Calculated properties

hydroxylated wurtzite ZnO(0001), with 5.6 bridging OH per nm², adsorbed product of the step O-H* + Ta(NMe2)5 → O-Ta(NMe2)4* + HNMe2, coverage 0.92 per nm² | r2SCAN on r2SCAN+rVV10 geometries (remark: the slab has an unscreened polarization field; the product may have lower forms) | adsorption-induced vacuum level shift ΔE_vac (relative to the surface without adsorbate): 1.33 eV
bare α-Al2O3(1-102), reacted HBr (split into Br (on Al) and H (on O)), coverage 0.82 per nm² | r2SCAN on r2SCAN+rVV10 geometries (remark: other products may be lower) | adsorption-induced vacuum level shift ΔE_vac (relative to the surface without adsorbate): 0.54 eV
pristine GaN (10-10) facet, intact adsorbed W(CO)6, adsorption density 1.01 nm⁻² | r2SCAN on r2SCAN+rVV10 geometries (remark: at best metastable, as a reacted form is lower) | adsorption-induced vacuum level shift ΔE_vac (relative to the surface without adsorbate): -0.29 eV
InGaZnO4 (amorphous, 6.9 surface OH per nm²), adsorbed product of the step O-H* + O-Hf(NEtMe)3* → (O)2Hf(NEtMe)2* + HNEtMe (earlier: Hf(NEtMe)4 binds at O-H and loses NEtMe as HNEtMe), adsorption density 0.86 nm⁻² | r2SCAN on r2SCAN+rVV10 geometries (remark: one small patch, and a learned potential made the glass; the surface is metastable, as it has a lower form; the product may have lower forms) | adsorption-induced vacuum level shift ΔE_vac (relative to the surface without adsorbate): -0.73 eV